First-principles data

- zinc-blende ZnS (space group F-43m), under uniaxial strain of -2.4% in the [110] direction, other dimensions fixed: r2SCAN meta-GGA E_strain 5.565 meV atom⁻¹, applied uniaxial stress (σ > 0 for tension) -3.480 GPa
- InCd3 (space group Immm), uniaxial strain ε = -1.6% along [100]: DFT (PBEsol) (remark: doubtful) E_strain 2.406 meV atom⁻¹
- Zn2SnGeO6 (space group R3), +1.6% biaxial strain in the (10-10) plane: SevenNet-0 (machine-learned potential) E_strain 4.855 meV atom⁻¹, mean in-plane stress σ∥ (positive = tensile) 4.410 GPa
- Al2In4P3As3 (space group Pmm2), biaxially strained by -3% in the (001) plane, cell otherwise fixed: DFT (PBE) E_strain 21.21 meV atom⁻¹, mean in-plane stress σ∥ (positive = tensile) -4.671 GPa